Computed values

At the PET-OMat-S (machine-learned potential) level, the tetragonal TaPd<sub>2</sub>Zn(110) surface (P4/mmm, No. 123) (4.0 Å thick film) shows a surface energy of 1.79 J/m².
According to GGA-PBEsol, the tetragonal Rh<sub>4</sub>Pt<sub>5</sub>(100) surface (I4/mmm, No. 139) (8.2 Å thick film) has a surface energy of 2.61 J/m².
According to MS-PBEl, the cubic HfPdAgAl(110) surface (F-43m, No. 216) (6.8 Å thick film) has a surface energy of 1.50 J/m².
At the DFT-LDA level, the tetragonal HfTaC<sub>2</sub>(100) surface (P4/nmm, No. 129) (4.8 Å thick film) (remark: doubtful: it includes the strain energy of another functional's geometry) shows a surface energy of 4.13 J/m².
At the r2SCAN+SOC level, the monoclinic FrAsH(010) surface (C2/m, No. 12) (11.5 Å thick film) (remark: doubtful: it includes the strain energy of another functional's geometry) shows a surface energy of 0.34 J/m².
At the r2SCAN+SOC level, the hexagonal ScIrGa(10-10) surface (P-62m, No. 189) (18.2 Å thick film) shows a surface energy of 1.75 J/m².
At the HSE level, the orthorhombic La<sub>3</sub>Ni<sub>3</sub>Ge<sub>2</sub>(110) surface (Cmcm, No. 63) (7.8 Å thick film) (remark: doubtful: it includes the strain energy of another functional's geometry) shows a surface energy of 1.09 J/m².
According to non-SCC DFTB (tight binding), the rutile-type silica(110) surface (8.9 Å thick film) has a surface energy of 0.68 J/m². Measurements on SiO2 (phase not stated) find a mean surface energy of 0.287 J/m².
At the r²SCAN level, the (11-20) surface of Ti2PtCuAl2 (P-6m2) (6.5 Å film) shows a surface energy of 1.94 J/m².
At the PET-OMAD-S (machine-learned potential) level, the AlB2-type BaGa<sub>2</sub>(11-20) surface (13.1 Å thick film) shows a surface energy of 0.70 J/m².
At the DFT-LDA level, the (001) surface of KInGe2O6 (C2/c) (10.9 Å film) (remark: doubtful: it includes the strain energy of another functional's geometry) shows a surface energy of 1.17 J/m².
At the r²SCAN level, the tetragonal Y<sub>4</sub>SiAs<sub>2</sub>Se(100) surface (I-4m2, No. 119) (11.5 Å thick film) shows a surface energy of 0.74 J/m².
At the MACE-MPA-0 (machine-learned potential) level, the hexagonal IrZn<sub>2</sub>Ge(0001) surface (P6<sub>3</sub>/mmc, No. 194) (12.3 Å thick film) shows a surface energy of 1.05 J/m².
At the GGA-PBEsol level, the filled beta-Mn-type Mo<sub>3</sub>Pd<sub>2</sub>N(001) surface (5.1 Å thick film) shows a surface energy of 3.00 J/m².
According to r²SCAN, the rhombohedral Ge<sub>3</sub>Si<sub>6</sub>C(11-20) surface (R3m, No. 160) (3.7 Å thick film) has a surface energy of 0.80 J/m².
According to r2SCAN+SOC, the (100) surface of SrLaAgSe3 (P21/m) (7.6 Å film) (remark: doubtful: it includes the strain energy of another functional's geometry) has a surface energy of 0.74 J/m².